[r²SCAN] Sc2Al3Si2 (C2/m): density of states within about 0.4 eV of the Fermi level = 0.291 states/eV per atom, shear modulus (Hill average) = 77.86 GPa, Young's modulus (Hill average) = 186.2 GPa, Poisson's ratio (Hill average) = 0.196, longitudinal speed of sound in a polycrystal = 8.042 km/s, transverse speed of sound in a polycrystal = 4.945 km/s
[rMS-RPBEl] Ta5Nb4Pd (P4/mmm), neutral missing Ta atom (next to 8 Nb and 6 Ta), 40-atom host supercell, chemical potentials taken from the elemental phases (remark: doubtful: it includes the strain energy of another functional's geometry): formation energy = 3.23 eV
[PBEsol] CaIrO4 (P21/c), (010) facet, 7.7 Å thick: net magnetic moment = 0.12 μB per atom
[HSE06] LiPd2 (Fd-3m): density of states within about 0.4 eV of the Fermi level = 0.362 states/eV per atom
[PBEsol] BaAlAs2O8 (P-3m1): elastic constant C33 = 85.63 GPa, elastic constant C44 = 17.10 GPa, highest zone-centre vibration of the computed cell = 921.5 cm⁻¹, Poisson's ratio (Hill average) = 0.326, longitudinal speed of sound in a polycrystal = 5.175 km/s, transverse speed of sound in a polycrystal = 2.628 km/s
[HSE06] Al5As3Sb2 (R3m), (11-20) facet, 6.2 Å thick: calculated band gap = 0.71 eV
[PBEsol] TiWCoPt (Pmmm), neutral Pt vacancy, 32-atom cell: density of states within about 0.4 eV of the Fermi level = 0.963 states/eV per atom
[HSE12] SrY2F8 (C2), (001) facet, 5.1 Å thick: electron affinity = 1.06 eV
[r²SCAN] LaIr3Pt2 (P6/mmm): density of states within about 0.4 eV of the Fermi level = 0.768 states/eV per atom
[r²SCAN] LiZrRhPb (F-43m): lattice constant a = 6.524 Å, density = 9.765 g/cm³, mean distance to the nearest neighbour = 2.825 Å, shortest distance between two atoms = 2.825 Å
[PBEsol] Co2PdPt (P-1): density of states within about 0.4 eV of the Fermi level = 1.041 states/eV per atom, spin polarisation near the Fermi level = -66.54 %, largest spin moment on one atom = 1.899 μB
[r²SCAN] RbCuO2 (C2/c), (100) facet, 6.4 Å thick: ionization potential = 2.83 eV